DFT results

tetragonal BeZn3O4 (#115); DFT (r2SCAN); mass density: 5.376 g cm⁻³; average distance from each atom to its closest neighbor: 1.868 Å; a: 3.034 Å; c-axis lattice parameter: 9.031 Å; average nearest-neighbor distance at the 4-coordinate O site: 1.897 Å